1. CoNi$_2$ (I4/mmm): DFT-PBEsol density of states within about 0.2 eV of the Fermi level 0.991 states/eV per atom, mean Fermi velocity 3.401 10⁵ m/s, spin polarisation near the Fermi level -68.70 %, shear modulus (Hill average) 121.3 GPa, Young's modulus (Hill average) 310.7 GPa, elastic constant C11 442.8 GPa
2. Ag$_5$Cu$_3$ (P4/mmm), +1.5% [110] uniaxial strain: DFT (r2SCAN) density of states within about 0.2 eV of the Fermi level 0.269 states/eV per atom
3. GdNSn (P4/nmm): mBEEF density of states within about 0.2 eV of the Fermi level 0.437 states/eV per atom, spin polarisation near the Fermi level 20.41 %, largest spin moment on one atom 6.809 μB
4. NbPt4 (I4/m): WC density of states within about 0.2 eV of the Fermi level 1.034 states/eV per atom
5. CaGaRh (P4/nmm): DFT (r2SCAN) density of states within about 0.2 eV of the Fermi level 0.263 states/eV per atom, shear modulus (Hill average) 35.72 GPa, Young's modulus (Hill average) 88.74 GPa, elastic constant C11 120.0 GPa, elastic constant C12 44.36 GPa, elastic constant C13 32.33 GPa
6. Cu$_3$Ti (Pmmn), uniaxially strained by -3% along [010], zero transverse strain: r2SCAN+D3(BJ)-ATM density of states within about 0.2 eV of the Fermi level 0.607 states/eV per atom, energy relative to the unstrained cell 8.958 meV/atom, uniaxial stress, positive in tension -8.054 GPa
7. GeInLa$_2$ (Amm2): r2SCAN+SOC density of states within about 0.2 eV of the Fermi level 0.939 states/eV per atom, mean Fermi velocity 2.374 10⁵ m/s
8. AuSnSb (Pmn21): DFT (LDA) density of states within about 0.2 eV of the Fermi level 0.395 states/eV per atom
9. NiSn (P6$_3$/mmc): DFT (r2SCAN) density of states within about 0.2 eV of the Fermi level 0.490 states/eV per atom, mean Fermi velocity 7.426 10⁵ m/s
10. lonsdaleite-type Sn, (0001)-plane biaxial strain: -1%: DFT-PBEsol density of states within about 0.2 eV of the Fermi level 0.058 states/eV per atom, energy relative to the unstrained cell 2.598 meV/atom, mean in-plane stress, positive in tension -0.992 GPa
11. SrNiCuGa (R3m): LDA (VWN) density of states within about 0.2 eV of the Fermi level 0.542 states/eV per atom, mean Fermi velocity 5.512 10⁵ m/s
12. CuAgSn (P4/nmm), on the lattice of CuInSn: WC density of states within about 0.2 eV of the Fermi level 0.437 states/eV per atom